Simulation summary

With HSE06, we obtain for the orthorhombic RbFr$_4$Br$_5$(010) surface [Immm, No. 71] (14.5 Å film) a mean distance to the nearest neighbour of 3.631 Å, a distance between the film's outermost nuclei of 11.17 Å and a shortest distance between two atoms of 3.523 Å.

Calculations on monoclinic vanadium(IV) oxyfluoride [P2$_1$/c, No. 14] with r2SCAN0 yield a theoretical gap between filled and empty levels of 4.440 eV and a largest spin moment on one atom of 0.835 μB.

With rSCAN, we obtain for cubic Fe$_3$GaN$_4$ [P$\bar{4}$3m, No. 215] (remark: doubtful: a missing or small moment may come from starting with too little spin, or none) a density of states within about 0.4 eV of the Fermi level of 0.464 states/eV per atom.

With SOGGA, we obtain for a neutral Se vacancy defect (next to 1 Al, 2 Cr and 1 Zn) in rhombohedral AlCr$_3$Zn$_2$Se$_8$ [R$\bar{3}$m, No. 166] (28-atom cell, from the pure elements) (remark: doubtful: it includes the strain energy of another functional's geometry) a formation energy of 3.09 eV.

With HSE06, we obtain for a neutral H interstitial in orthorhombic PtIr$_5$Hf$_2$ [Pbam, No. 55] (32-atom cell, from the pure elements) (remark: doubtful: it includes the strain energy of another functional's geometry) a formation energy of -0.04 eV.

With HISS+SOC, we obtain for GeSb2Te4 [R3m] a theoretical gap between filled and empty levels of 0.000 eV.

Calculations on Cs3Ag2Cl3Br2 [I4/mmm] with HISS yield a theoretical smallest direct gap of 4.515 eV and a hole mass (harmonic mean over directions) of 0.862 m_e.

With r2SCAN, we obtain for a neutral Ga vacancy (next to 2 Ga, 5 Hf and 2 Zr) in HfZrGa2 [C2] (32-atom cell) a density of states within about 0.4 eV of the Fermi level of 0.602 states/eV per atom.

Calculations on tetragonal In$_2$IrO$_6$ [P4$_2$/mnm, No. 136] with r2SCAN yield a net magnetic moment of 0.12 μB per atom.

Calculations on a Ge substitutional on Si in tetragonal vanadium disilicide [I4/mmm, No. 139] (1 in 18) with r2SCAN yield a lattice constant a of 3.127 Å, a lattice constant c of 7.766 Å, a mean distance from the doped site to its 10 nearest neighbours of 2.591 Å and a change in volume per atom of 0.820 %.

Calculations on an Ag substitutional on Mn (11-fold site) in hexagonal Mn$_2$Ge [P6$_3$/mmc, No. 194] (4.17% Ag) with r2SCAN yield a density of states within about 0.4 eV of the Fermi level of 0.564 states/eV per atom, a spin polarisation near the Fermi level of -31.41 %, a net spin moment of the cell of 76.98 μB and a largest spin moment on one atom of 3.679 μB.

Calculations on orthorhombic ordered Cd$_{0.2}$Hg$_{0.8}$S$_{0.2}$Se$_{0.8}$ [Imm2, No. 44] with PBEsol yield a bulk modulus of 53 GPa.